DFT results

[r2SCAN] SnSc2CdO6 (R3, rhombohedral), -0.5% [0001] uniaxial strain: mean transverse strain = 0.127 %
[vdW-DF3-opt2] Au2Nb (P6/mmm, hexagonal), -4.5% biaxial (11-20) strain at constant perpendicular cell length: density of states within about 0.2 eV of the Fermi level = 0.300 states/eV per atom
[LDA] CdHg2S2Se (Cmc21) (remark: doubtful: it includes the strain energy of another functional's geometry): energy of formation = -0.40 eV per atom
[PBEsol] Zr2BiNaO6 (C2/m, monoclinic) (remark: doubtful): hole mass (harmonic mean over directions) = 1.963 m_e
[r2SCAN+rVV10] YGaB6N8 (Pmm2, orthorhombic), pressurized to 1 GPa: lattice constant a = 2.679 Å, lattice constant b = 11.71 Å, lattice constant c = 5.016 Å, density = 3.540 g/cm³, mean distance to the nearest neighbour = 1.524 Å, mean distance from the Y site to its 3 nearest neighbours = 1.890 Å
[PBEsol] Zn2Co4HfGe (P4/mmm, tetragonal): elastic constant C33 = 234.9 GPa, elastic constant C44 = 109.3 GPa, Poisson's ratio (Hill average) = 0.319, longitudinal speed of sound in a polycrystal = 5.353 km/s, transverse speed of sound in a polycrystal = 2.761 km/s, elastic Debye temperature = 400.4 K
[PBEsol] ScTiPd6 (P4/mmm), -1% biaxial strain in the (001) plane (remark: doubtful): density of states within about 0.2 eV of the Fermi level = 0.494 states/eV per atom
[PBEsol] Mg4PdAu2 (R-3m): energy of formation = -0.58 eV per atom
[r2SCAN] Pd2Pt2Ba2Sb3 (I-4m2, tetragonal): bulk modulus = 81 GPa
[LAK] PbNbAs (P4/nmm, tetragonal): energy of formation = 0.32 eV per atom
[HSE06] CdHfO3 (R32), R3 order with 12% unlike pairs: density = 8.149 g/cm³, mean distance to the nearest neighbour = 2.074 Å, lattice constant a = 5.587 Å, lattice constant c = 30.66 Å
[PBEsol] AlFe (Pnma, orthorhombic): net moment = 0.92 μB per atom